spline MEAM (force field) gives bcc Ta (under biaxial strain of +2% in the (001) plane, other dimensions fixed) a strain energy of 20.32 meV per atom and an average of the two in-plane principal stresses (tension taken as positive) of 8.276 GPa. r²SCAN gives 4H-ZnS (biaxially strained by -1.5% in the (0001) plane) an electron effective mass of 0.20 m_0. In the lab, unstrained ZnS (phase not stated) shows an electron mass of 0.28 m_e (at Γ). PW91 gives ZrTi2O6 (C222) (remark: doubtful: it includes the strain energy of another functional's geometry) an enthalpy of formation of -3.1 eV/atom. MACE-MPA-0 (machine-learned potential) gives Mg3CuO4 (C2/m) (remark: without LO-TO splitting) an ω_max(Γ) of 511 1/cm. PET-MAD-S 1.6 (machine-learned potential) gives K6NbAsSe8 (R3) a cell volume per atom of 32 Å3/atom. PBE predicts that ReWS4 (P-6m2) (on the lattice of TaWS4) has a magnetic moment per atom of 0.1 μ_B/atom. PBE+D3(BJ) gives ordered In0.75Ga0.25Te0.5Se0.5 (P3m1) (uniaxially strained by -2% along [1-100]) a reciprocal of the direction-averaged inverse hole effective mass of 0.117 m_0, a strain energy of 2.331 meV per atom and an applied uniaxial stress (σ > 0 for tension) of -1.108 GPa. PBE predicts that strontium zirconium tin oxide (Sr2ZrSnO6) (I4/m) has a calculated bandgap of 4.0 eV. PBE+D3(BJ) predicts that ordered WS0.5Se1.5 (P2/m) (biaxially strained by -1% in the (001) plane) has a calculated smallest valence-to-conduction band gap at the same k-point of 1.071 eV. rSCAN predicts that Sn2GeTe3 (P-3m1) has a calculated smallest valence-to-conduction band gap at the same k-point of 0.266 eV. PBEsol gives SnAsGe2 (Pmm2) (under 4 GPa pressure) an average Fermi velocity of 9.728 10⁵ m/s. PBE predicts that scandium aluminum nitride (Sc2AlN3) (P-3m1) has a cell volume per atom of 11 Å3/atom. PBEsol predicts that a 2D sheet of hafnium molybdenum sulfide (HfMoS4) (isotropic in-plane strain of +1.5%) has an average distance from each atom to its closest neighbor of 2.444 angstrom, a vertical distance between the top and bottom atoms of 3.119 angstrom, a minimum first-shell distance around Hf of 2.507 angstrom and a maximum first-shell Hf–neighbour separation r_max of 2.580 angstrom. r²SCAN gives LaAg2Al3 (P6/mmm) a calculated bandgap of 0.0 eV. PBE+D3(BJ) predicts that ordered Al0.5Ga0.5N (P4/mmm) (uniaxially strained by +1% along [110]) has a strain energy of 0.795 meV per atom and an applied uniaxial stress (σ > 0 for tension) of 2.825 GPa. PET-OMat-S (machine-learned potential) gives the Co-Al compound CoAl3 (P4/mmm) a lowest optical phonon frequency at Γ (imaginary shown as negative) of 176.4 1/cm.